formula, space group, functional, remark, E_f [eV atom⁻¹]
C₆NH₆Br₃, #11, SevenNet-l3i5+D3(BJ) (machine-learned potential), -, -0.20
CaRuO₃, #182, DFT-LDA, -, -2.17
ordered Ba₀.₅Sr₀.₅Cd₂, #216, r2SCAN meta-GGA, -, -0.32
Co₈Ni₃, #12, DFT (PBEsol), -, 0.00
Zr₃O₂, #167, SevenNet-l3i5 (machine-learned potential), -, -2.09
ordered Co₃Ga₂Sn₀.₅Ge₁.₅, #5, r2SCAN meta-GGA, -, -0.05
Zn₃Se₂Te, #186, DFT-LDA, doubtful: it includes the strain energy of another functional's geometry, -0.43
Ta₂VMo₃, #166, r²SCAN+SOC, -, -0.07
IrAuSn4, P4/mmm, OFR2, doubtful: it includes the strain energy of another functional's geometry, -0.20
ordered NbSe₀.₂₅S₁.₇₅, #156, rVV10, -, -1.10
MgLa2N2, I4/mmm, DFT (PBEsol), -, -1.08
Ca₆IrAg₅, #65, r2SCAN meta-GGA, -, -0.29